[r²SCAN] RaThO3 (P4/mbm): mean sound velocity (Debye average) = 2.79 km/s, maximum speed of sound in any direction = 5.16 km/s, minimum sound velocity over all directions = 2.26 km/s, polycrystalline acoustic impedance = 40.6 MRayl, κ_min (Cahill, 300 K) = 0.70 W/mK